BaPdAuSn2 in P4/nmm / r2SCAN / interband ε2 (0.5 eV) 55 / interband ε2 (0.75 eV) 34 / interband ε2 (1 eV) 27 / interband ε2 (1.25 eV) 23 / interband ε2 (1.5 eV) 22 / interband ε2 (2 eV) 13
Ca$_3$Ag$_2$Sn$_3$ in Cmcm, no. 63 / r2SCAN / interband ε2 (0.5 eV) 21 / interband ε2 (0.75 eV) 22 / interband ε2 (1 eV) 18 / interband ε2 (1.25 eV) 14 / interband ε2 (1.5 eV) 15 / interband ε2 (2 eV) 20
SrCu$_4$Si$_2$ in Cmmm, no. 65 / r2SCAN / interband ε2 (0.5 eV) 27 / interband ε2 (0.75 eV) 14 / interband ε2 (1 eV) 18 / interband ε2 (1.25 eV) 12 / interband ε2 (1.5 eV) 12 / interband ε2 (2 eV) 9.7
ZrCuAl in P$\bar{6}$2m, no. 189 / r2SCAN / interband ε2 (0.5 eV) 46 / interband ε2 (0.75 eV) 48 / interband ε2 (1 eV) 50 / interband ε2 (1.25 eV) 37 / interband ε2 (1.5 eV) 29 / interband ε2 (2 eV) 23
IrCu$_5$Al$_6$ in Immm, no. 71 / r2SCAN / interband ε2 (0.5 eV) 48 / interband ε2 (0.75 eV) 36 / interband ε2 (1 eV) 36 / interband ε2 (1.25 eV) 35 / interband ε2 (1.5 eV) 33 / interband ε2 (2 eV) 28
Mg$_{16}$GaAl$_{12}$ in I$\bar{4}$3m, no. 217 / r2SCAN / interband ε2 (3 eV) 6.6 / interband ε2 (5 eV) 1.2
YRh$_2$Zn$_{10}$ in Fmmm, no. 69 / r2SCAN / interband ε2 (3 eV) 13 / interband ε2 (5 eV) 6.5
Mg$_2$Pd$_9$Te in P4/mmm, no. 123 / r2SCAN / interband ε2 (0.5 eV) 87 / interband ε2 (0.75 eV) 54 / interband ε2 (1 eV) 42 / interband ε2 (1.25 eV) 34 / interband ε2 (1.5 eV) 30 / interband ε2 (2 eV) 23
V$_4$CrMn$_5$ in P4/mmm, no. 123 / r2SCAN / interband ε2 (0.5 eV) 40 / interband ε2 (0.75 eV) 19 / interband ε2 (1 eV) 13 / interband ε2 (1.25 eV) 16 / interband ε2 (1.5 eV) 23 / interband ε2 (2 eV) 17
Ni$_2$TaSn in P6$_3$/mmc, no. 194 / r2SCAN / interband ε2 (0.5 eV) 18 / interband ε2 (0.75 eV) 13 / interband ε2 (1 eV) 28 / interband ε2 (1.25 eV) 23 / interband ε2 (1.5 eV) 22 / interband ε2 (2 eV) 18
CuInSn4 in C2/c / r2SCAN / interband ε2 (3 eV) 10 / interband ε2 (5 eV) 2.9
Ti$_4$ZnN$_2$ in Cmcm, no. 63 / r2SCAN / interband ε2 (3 eV) 14 / interband ε2 (5 eV) 7.6
Au$_4$AlSn in C2/m, no. 12 / r2SCAN / interband ε2 (0.5 eV) 92 / interband ε2 (0.75 eV) 66 / interband ε2 (1 eV) 61 / interband ε2 (1.25 eV) 43 / interband ε2 (1.5 eV) 28 / interband ε2 (2 eV) 19
Ca$_3$Pt$_3$Si in C2/m, no. 12 / r2SCAN / interband ε2 (0.5 eV) 54 / interband ε2 (0.75 eV) 43 / interband ε2 (1 eV) 32 / interband ε2 (1.25 eV) 21 / interband ε2 (1.5 eV) 19 / interband ε2 (2 eV) 13
Y$_2$ScCuAl$_3$Ge$_2$ in Amm2, no. 38 / r2SCAN / interband ε2 (0.5 eV) 27 / interband ε2 (0.75 eV) 18 / interband ε2 (1 eV) 17 / interband ε2 (1.25 eV) 28 / interband ε2 (1.5 eV) 34 / interband ε2 (2 eV) 24
Na$_5$CeO$_4$ in C2/m, no. 12 / r2SCAN+U / interband ε2 (3 eV) 0.23 / interband ε2 (5 eV) 3.5
Ca$_3$Mg$_4$Cu$_2$ in C2/m, no. 12 / r2SCAN / interband ε2 (3 eV) 3.8 / interband ε2 (5 eV) 2.5
Ca$_2$Pt$_3$Sb in R$\bar{3}$m, no. 166 / r2SCAN / interband ε2 (3 eV) 6.9 / interband ε2 (5 eV) 5.0
Nb$_4$WSi$_3$ in I4/mcm, no. 140 / r2SCAN / interband ε2 (3 eV) 18 / interband ε2 (5 eV) 12
Sc$_2$Nb$_2$C$_3$ in C2/m, no. 12 / r2SCAN / interband ε2 (3 eV) 11 / interband ε2 (5 eV) 9.0
Nb$_2$VW$_8$ in C2/m, no. 12 / r2SCAN / interband ε2 (0.5 eV) 50 / interband ε2 (0.75 eV) 36 / interband ε2 (1 eV) 35 / interband ε2 (1.25 eV) 34 / interband ε2 (1.5 eV) 31 / interband ε2 (2 eV) 24
Y$_5$In$_2$Ge$_2$ in Cmce, no. 64 / r2SCAN / interband ε2 (0.5 eV) 49 / interband ε2 (0.75 eV) 39 / interband ε2 (1 eV) 29 / interband ε2 (1.25 eV) 22 / interband ε2 (1.5 eV) 17 / interband ε2 (2 eV) 14
TiMo7 in P4/mmm / r2SCAN / interband ε2 (0.5 eV) 71 / interband ε2 (0.75 eV) 38 / interband ε2 (1 eV) 37 / interband ε2 (1.25 eV) 36 / interband ε2 (1.5 eV) 36 / interband ε2 (2 eV) 29
CaNbVIr2 in I-4m2 / r2SCAN / interband ε2 (0.5 eV) 47 / interband ε2 (0.75 eV) 50 / interband ε2 (1 eV) 30 / interband ε2 (1.25 eV) 19 / interband ε2 (1.5 eV) 18 / interband ε2 (2 eV) 17